According to r2SCAN + one-dimensional multiphonon theory with HSE06 coupling, Ag_Ga in α-GaN (spin state with total moment 3 μB for defect charge +1 and 2 μB for defect charge 0) (remark: such values missed their lab check badly, and real capture can be far faster) has a hole capture cross-section σ_p at room temperature via direct multiphonon emission, defect charge q = 0 before capture of 1.4e-14 cm².